First-principles data

DFT (r2SCAN) run on indium on the arsenic site near the HfO2/indium-terminated InAs(001) interface, 5.0 Å into the InAs from interface 2, the lower cation-terminated (001) face of InAs against HfO2, at a site bonded to 4 In (remark: one site in one model; shallow levels aren't counted) finished: equilibrium defect charge state across the full band gap of InAs = 1 e
PBEsol on HSE06 geometries run on SiO2 on (110) silicon, Si dangling bond (backed by two O and one Si) with B in place of the Si (charge 0; 1.0 Å into the amorphous SiO2 from the interface; nearest its centre are B at 0.0 Å, O at 1.4 Å and O at 1.4 Å) in a stack (remark: atoms' shifts narrowly missed their lab check; one small model of the interface) finished: initial-state contribution to the defect-induced O 1s binding-energy shift ΔE_B of an individual atom 1.4 Å from the defect center (algebraically lower of 2 distinct shifts at that distance) = 0.34 eV, initial-state O 1s core-level shift (CLS) in binding energy due to the defect for a single atom at 1.4 Å from its centre (higher in value of 2 inequivalent sites there) = 0.42 eV, initial-state contribution to the defect-induced Si 2p binding-energy shift of an atom 2.1 Å from the defect's center = 0.02 eV, defect-induced Si 2p BE shift without final-state effects (mean of 2 atoms 2.8 Å from the defect center) = 0.17 eV, initial-state contribution to the defect-induced O 1s binding-energy shift of an atom 3.2 Å from the defect's center = 0.02 eV, initial-state contribution to the defect-induced O 1s binding-energy shift of an atom 3.3 Å from the defect's center = 0.06 eV
binary-encounter-Bethe (BEB) theory on G0W0 levels//ωB97X-D3(BJ) run on gaseous GaPhCl2, name: dichloro(phenyl)gallium (remark: this method missed its lab check) finished: maximum total electron ionization cross section σ_max = 22.8 Å²
DFT (r2SCAN) run on H interstitial in amorphous SnO2, 156-atom cell, configuration 4 (remark: a learned potential made the glass; not checked against measurements; the RPA puts such levels lower in energy) finished: thermodynamic transition level (+1/-1) below E_C (most favorable site per charge state, only hydride configurations at q = -1) = -1.33 eV, trap depth below E_C of the (+1/-1) level, with the energetically preferred site taken for each charge = -0.71 eV
hybrid DFT (HSE06) run on interstitial oxygen near the interface between amorphous HfO2 and the underlying amorphous InGa3Zn2O8, 0.4 Å into the amorphous InGa3Zn2O8 from interface 2, bonded to 1 Ga + 1 Hf + 1 O at charge 0, bonded to 1 Ga + 2 Hf + 1 Zn at charge -2 (remark: one site in one model; a metastable level; the glass itself may hold the carrier; this method missed its lab check) finished: 0/-1 trap level above the valence band edge of amorphous InGa3Zn2O8 = 2.27 eV, E_C − E_t (0/-1, a-InGa3Zn2O8) = 0.59 eV, 0/-1 trap level above the valence band edge of amorphous HfO2 = 2.19 eV, E_C − E_t (0/-1, a-HfO2) = 3.36 eV
HSE06 + one-dimensional multiphonon theory run on gallium(III) phosphide (GaP), Rh-for-Ga substitution (RhGa), net spin moment: 1 μB for charge +1, 0 μB for charge 0 (remark: the spin is unsure; a lower electronic state was found; the carrier changes its orbital on the way; from an extrapolated curve; such values missed their lab check badly, and real capture can be far faster) finished: σ_p (direct multiphonon, 300 K, q = 0) = 2.3e-15 cm², σ_p (direct multiphonon, 150 K, q = 0) = 9.5e-16 cm², σ_p (direct multiphonon, 450 K, q = 0) = 3.1e-15 cm², C_p (300 K, direct multiphonon capture, defect charge q = 0 before capture) = 3.3e-08 cm³/s, E_a of the hole-capture cross-section σ_p(T) around 300 K (initial charge state q = 0) = 0.03 eV
LAK ΔSCF on r2SCAN geometries run on amorphous multicomponent oxide with In, Ga and Zn cations in a mole ratio of 3:2:1, Zn atom (with a share of the trapped electrons; neighbours O at 1.97, 1.99 and 2.21 Å; nearest metal Ga at 2.34 Å; 2.04 Å from the defect) at an O vacancy (charge 0; the missing O was bonded to 1 In, 1 Ga and 2 Zn; nearest metals Ga at 1.7 Å, Zn at 2.0 Å, In at 2.4 Å, Zn at 2.5 Å and Ga at 3.2 Å) (remark: not checked against measurements; a learned potential made the glass) finished: Zn 2p chemical shift in binding energy, referenced to the average of all Zn sites in the defect-free film = -0.05 eV
DFT (r2SCAN) run on an interstitial O2 molecule in amorphous InGaZnO4 of low density (4.75 g/cm³), at a site beside a void where it rests at charge 0 as a triplet O2 molecule, with O bonded to Zn at 2.42 Å, and O bonded to no metal (remark: a learned potential made the glass; not checked against measurements, and a related check on crystals missed; one site in one model; in a larger cell the conduction band may take its electrons) finished: acceptor level (0/-1) below E_c = 0.22 eV, double acceptor level (-1/-2) below E_c = 0.22 eV
ωB97X-D3(BJ) run on reactant complex of the gas-phase silylation Ni(tmeda)Cl2 + SiH2Cl2 → Ni(SiHCl2)(tmeda)Cl + HCl, triplet; tmeda: tetramethylethylenediamine finished: ΔS with respect to the free reactants at 298 K and 1 bar = -167.9 J/(mol K), Ni–Cl bond length (additional bond between the reactants) = 2.94 angstrom, MBO of the extra Ni–Cl bond between the two reactants = 0.13, Cl–Si bond length (additional bond between the reactants) = 3.08 angstrom, MBO of the extra Cl–Si bond between the two reactants = 0.13, Hirshfeld charge of the first reactant fragment = 0.03 e
DFT (r2SCAN) run on zinc-blende SiGe (space group F-43m), Sn on Ge's site next to interstitial F, an ordered alloy, charge +1, C1 but nearly Cs symmetry, local vibrational mode: the 3rd highest of 5 found about its light atoms, mostly of atoms other than the defect's F (remark: the defect has a further local mode, which wasn't calculated) finished: harmonic vibrational frequency = 428 cm⁻¹, ω_harm (64-site cell, 1 k-point) = 425 cm⁻¹, harmonic LVM frequency ω with one ³⁰Si instead of ²⁸Si at a distance of 1.68 Å from the defect F atom = 422 cm⁻¹
r2SCAN+rVV10 run on hydroxylated monoclinic HfO2(-111), with 2.3 terminal OH and 2.3 bridging OH per nm², reaction W(CO)6 → W(CO)5* + CO (neutral ligand's displacement), 1.31 nm² cell finished: TS distance between the W and O atoms that become bonded = 2.76 angstrom, R(W-C) in the transition-state geometry, bond broken = 2.50 angstrom, lower bound on ν_imag at the transition state = 153 cm⁻¹
r2SCAN+rVV10 run on GaMe3 adsorbed on α-quartz SiO2(0001) with 9.7 F per nm², molecular adsorption, coverage 0.70 nm⁻² finished: Q_Bader(adsorbate), net = 0.03 e, E_vac(after adsorption) − E_vac(before adsorption) = 0.05 eV
r2SCAN on HSE06 geometries run on wurtzite AlN (space group P63mc), Ir on Al's site, charge -1, spin 3/2, about C3v symmetry, nucleus: N with 3 Al at 1.84 Å and 1 Ir at 2.10 Å, 2.1 Å from the atom with the most spin finished: ¹⁴N quadrupole coupling constant e²qQ/h = 1.80 MHz, integrated spin magnetization in the atom's Voronoi volume = 0.155 electrons
DFT (r2SCAN) run on amorphous ternary oxide containing indium and zinc in a mole ratio of 2 to 1, O atom (neighbours Zn at 1.90 Å (which has 4 O), Zn at 2.08 Å (4 O), In at 2.17 Å (5 O), In at 2.47 Å (5 O); 2.8 Å from the defect) at interstitial H (charge -1; as H on metal; nearest metals In at 1.9 Å, In at 2.0 Å, Zn at 2.9 Å, In at 3.1 Å and In at 3.1 Å) (remark: such values missed their lab check; a learned potential made the glass; usually not the lowest form at this charge) finished: electric quadrupole coupling constant C_Q of the O-17 nucleus = 2.63 MHz, η (EFG) = 0.47
DFT (PBEsol) run on β-Si3N4(0001) surface terminated with 6.0 NH2 and 6.0 NH per nm², band of the antisymmetric Si-N stretch of NH bonded to two Si (the higher in wavenumber of 2 such; one mode per cell) at the reacting site after the step N-H* + Si(nPr)Cl3 → N-Si(nPr)Cl2* + HCl, A_cell = 1.5 nm² (remark: such values missed their lab check in r2SCAN+rVV10; the product may have lower forms) finished: harmonic frequency = 993 cm⁻¹
HSE06 on r2SCAN geometries run on amorphous Ga-Zn oxide (Ga:Zn = 1:2), O atom (neighbours Zn at 1.92 Å (which has 3 O), Zn at 1.95 Å (4 O), Zn at 1.97 Å (4 O), Zn at 2.10 Å (4 O); 2.84 Å from the defect) at an O vacancy holding one H (charge 0; as H on metal; the missing O was bonded to 4 Zn; nearest metals Zn at 1.5 Å, Zn at 1.6 Å, Zn at 1.8 Å, Zn at 2.4 Å and Zn at 3.5 Å) (remark: not checked against measurements; a learned potential made the glass; this form is never the stable one in HSE06) finished: ¹⁷O isotropic hyperfine coupling constant = -45.3 MHz, ¹⁷O hyperfine principal value (smallest in magnitude) = -34.4 MHz, intermediate-magnitude principal value of the ¹⁷O hyperfine tensor = -34.8 MHz, principal ¹⁷O HFCC (largest in magnitude) = -66.8 MHz
harmonic transition-state theory on RPBE//rev-vdW-DF2 run on surface reaction CH3OH(ads) → CH3(ads) + OH(ads) on CH2CHCH2-covered Ru(0001) (2.9 CH2CHCH2 per nm²), lateral cell area: 1.02 nm² (remark: the program warned about an electronic state; a lower path, on which other bonds change too, may exist) finished: log10 of the forward rate coefficient in s⁻¹ at 200 °C = -7.7, log10 of the forward rate coefficient in s⁻¹ at 300 °C = -4.2, log10 of the forward rate coefficient in s⁻¹ at 400 °C = -1.8, log₁₀(k_−1/s⁻¹), reverse step, per site with θ = 1 for each reacting adsorbate, T = 300 °C = -4.7, log10 of the reactive sticking coefficient at 300 °C, neglecting site blocking by the layer = -19.6
r2SCAN+rVV10 run on Si(100)-(2×1), with one F on each dimer atom, C atom (bonded to H, 2 C and Hf; one of 5 alike) of intact adsorbed HfCp(NMe2)3, coverage 0.85 per nm² (remark: partly dissociated, with a bond stretched by over 18%; at best metastable, as a reacted form is lower) finished: C–H bond length = 1.08 angstrom, minimum C–C bond length = 1.41 angstrom, C-C bond length (max) = 1.42 angstrom, C–Hf bond length = 2.53 angstrom, vertical position with respect to the top non-H surface atom prior to adsorption = 4.2 angstrom
r2SCAN+rVV10//rev-vdW-DF2 run on MoO2I2* → MoOI2* + O* on Mo(321) precovered with 16.2 B/nm², lateral cell area: 1.11 nm² (remark: the same calculation in rev-vdW-DF2 missed its lab check on clean surfaces' barriers; the saddle has no imaginary mode on a rigid slab; the surface itself rearranges; the search may have missed a lower arrangement of the layer) finished: transition-state level on the energy profile, with the gas-phase reactant as zero = -2.85 eV, transition-state energy relative to that on the clean surface, both referenced to the gas phase = 4.78 eV
ωB97M-V//ωB97X-D3(BJ) run on gaseous V(NtBu)Cl3, name: (tert-butylimido)trichlorovanadium (remark: not checked against measurements; the ion is at best metastable) finished: IP_ad = 9.71 eV
DFT (r2SCAN) run on amorphous ternary oxide containing indium and gallium in a mole ratio of 1 to 2, O atom (bonded to 3 In and 1 Ga; 2.96 Å from the defect) at interstitial H (charge -1; as a hydroxyl; nearest metals Ga at 2.5 Å, Ga at 2.5 Å, Ga at 2.5 Å, Ga at 2.6 Å and In at 2.8 Å) (remark: not checked against measurements; a learned potential made the glass; metals trap two of the electrons, and in HSE06 such forms are almost never as stable as charge +1; includes a lasting rearrangement of the glass; without the cell's charged background, about 0.2 eV higher per unit of positive charge; with the core hole its sign may differ) finished: initial-state contribution to the O 1s binding energy shift from the average over O atoms in the defect-free film = 0.39 eV, O 1s binding energy shift in the initial-state approximation, relative to the same atom without the defect = 0.37 eV
RPBE//rev-vdW-DF2 run on reaction Ti(CH3)Cl3(g) + 33/8 SiH2I2(g) → TiSi2(s) + 1/4 SiI3CH3(g) + 15/8 SiI4(g) + 9/4 H2(g) + 3/4 CH4(g) + 3 HCl(g) (remark: this method missed its lab check, putting depositions too far uphill) finished: E_elec(products) − E_elec(reactants) = 1.56 eV, Gibbs free energy change at 200 °C for gaseous reactants and products each at 1 bar = 0.40 eV, Gibbs free energy change at 300 °C for gaseous reactants and products each at 1 bar = 0.16 eV, Gibbs free energy change at 400 °C for gaseous reactants and products each at 1 bar = -0.08 eV
r2SCAN+rVV10//rev-vdW-DF2 run on cleavage of CH3CH* into CH2CH* + H* on a D0₂₃ ZrAl3(110) slab terminated by Al (remark: the same calculation in rev-vdW-DF2 missed its lab check) finished: activation energy (E_a) relative to the adsorbed reactant state = 1.24 eV
harmonic transition-state theory on RPBE//rev-vdW-DF2 run on dissociation of adsorbed RhF6 into adsorbed RhF5 and F on C2H5-precovered Rh(111) (5.0 C2H5 per nm²), lateral cell area: 1.01 nm² (remark: any barrier to entering the layer is left out; may be too fast, as any rise to the separated fragments isn't counted) finished: log10 of the reactive sticking coefficient at 300 °C, neglecting site blocking by the layer = 0.0